1. Al2CdC (P63/mmc): rMS-RPBEl mean density of states in a window of roughly ±0.2 eV centred on E_F 0.303 states/eV per atom
2. TiZrMg2O6 (R3): r²SCAN (remark: doubtful) m_h* (harmonic average over directions) 2.158 m_0
3. AlAg3S4 (I-42m): PBEsol E_form -0.31 eV atom⁻¹
4. BiTi2As (R-3m): HSE06 computed band-gap energy 0.00 eV